crystal; symmetry; case; method; conduction band minimum below the vacuum level [eV]
2H-YCuO2; P63/mmc, no. 194; (11-20) facet, 5.3 Å slab; r2SCAN+D3(BJ); 1.7